Computed values

| Formula | Case | Method | Remark | Result |
|---|---|---|---|---|
| bare monoclinic HfO₂(1̄11) substrate | ordered monolayer of the amine C6H7N (R-NH2 → RNH2*, R = phenyl), 4.58 molecules per nm², 2 per cell | BEEF-vdW on rev-vdW-DF2 geometries | not checked against measurements; protons moved, so the layer isn't quite the equation's product | reaction energy per molecule (from the uncoated surface and the gas, negative if favourable) -0.73 eV |
| bare Cu(100) | ordered monolayer of the alkyne C10H18 (R-C≡CH → RCC* + ½ H2, R = octyl), 3.94 molecules per nm², 1 per cell | BEEF-vdW on rev-vdW-DF2 geometries | not checked against measurements | reaction energy per molecule (from the uncoated surface and the gas, negative if favourable) -0.99 eV; work function of the uncoated surface 4.77 eV |
| clean (100) facet of TiN | ordered monolayer of the phosphonic acid C12H27O3P (R-PO(OH)2 → RPO3* + H2, R = dodecyl), 3.2 molecules per nm², 2 per cell | r2SCAN+rVV10 on rev-vdW-DF2 geometries | not checked against measurements | reaction energy per molecule (from the uncoated surface and the gas, negative if favourable) -4.30 eV; work function of the uncoated surface 2.79 eV |
| bare α-Al2O3(0001) | ordered monolayer of the alcohol C8H18O (R-OH → RO* + H*, R = octyl, H* on a surface anion), 3.41 molecules per nm², 2 per cell | BEEF-vdW on rev-vdW-DF2 geometries | not checked against measurements; protons moved, so the layer isn't quite the equation's product; a surface atom has sunk, which raises the work function, and another form may be as low | reaction energy per molecule (from the uncoated surface and the gas, negative if favourable) -2.02 eV |
| unmodified ruthenium (0001) | ordered monolayer of the thiol C11H24OS (R-SH → RS* + ½ H2, R = 11-hydroxyundecyl), 4.54 molecules per nm², 2 per cell | r2SCAN+rVV10 on rev-vdW-DF2 geometries | not checked against measurements | reaction energy per molecule (from the uncoated surface and the gas, negative if favourable) -3.30 eV; work function of the uncoated surface 5.16 eV |